Simulation summary

According to r²SCAN on HSE06 geometries, W on Hf's site next to a vacancy of Hf in HfZrO4 (Pc) (polar orthorhombic phase, Hf and Zr in alternate (001) planes, charge -3, spin 1/2, about C1 symmetry, nucleus: O with 1 W at 2.02 Å, 2 Zr at 2.15 to 2.26 Å and 1 Hf at 2.37 Å, 2.02 Å from the atom with the most spin) has a nuclear quadrupole coupling constant of ¹⁷O of -2.73 MHz and a Voronoi atomic spin population ρ of 0.030 electrons.
According to r²SCAN on HSE06 geometries, an O–O defect pair (Oᵢ–Oᵢ) in hexagonal lanthana (charge -1, spin 1/2, about C1 symmetry, nucleus: O with 1 O at 1.44 Å and 4 La at 2.47 to 3.11 Å, part of the defect, 4.31 Å from the atom with the most spin) (remark: this charge is never the stable one) has a nuclear quadrupole coupling constant of ¹⁷O of -17.7 MHz and a Voronoi atomic spin population ρ of 0.002 electrons.
According to r²SCAN on HSE06 geometries, a Mg–H defect pair (Mg_Al–Hᵢ) in θ-aluminum oxide (C2/m) (charge +1, spin 1/2, on the Al site with 6 O at a mean 1.93 Å, about C1 symmetry, nucleus: O with 2 Al at 1.73 Å and 1 Mg at 1.94 Å, 2.82 Å from the atom with the most spin) (remark: HSE06, which gave the structure, may spread the hole too far) has a nuclear quadrupole coupling constant of ¹⁷O of 2.75 MHz and a Voronoi atomic spin population ρ of 0.044 electrons.
At the HSE level, a Rh interstitial defect in baddeleyite-type hafnia (charge 0, spin 1/2, about C1 symmetry, nucleus: O with 3 Hf at 2.10 to 2.14 Å and 1 Rh at 2.22 Å, 2.22 Å from the atom with the most spin) (remark: this charge is never the stable one; the sign means little, as η is near 1) shows a nuclear quadrupole coupling constant of ¹⁷O of 2.50 MHz and an asymmetry parameter η of 0.90.